Simulation summary

| formula | case | method | remark | result |
|---|---|---|---|---|
| CH$_3$CHCH$_2$* → CH$_2$CHCH$_2$* + H* on Ir(211) precovered with 3.7 O/nm² | 1.09 nm² cell | harmonic transition-state theory on optB88-vdW//rev-vdW-DF2 | the same calculation in rev-vdW-DF2 missed its lab check on clean surfaces' barriers; the barrier may be too high, as the path starts above the reactants' lowest state; any barrier to entering the layer is left out | log10 of the reactive sticking coefficient at 300 °C, neglecting site blocking by the layer 0.0 |
| single Al vacancy on Al$_3$Hf(001) (D0_22 phase, Al termination) | top atoms shifted to the lowest form found in the cut's own cell | DFT-PBEsol | the same calculation in r2SCAN missed its lab check on pure metals' adatoms | migration energy E$_m$ 0.42 eV; sum of formation and migration energies for diffusion, stoichiometric composition at 300 °C 0.75 eV |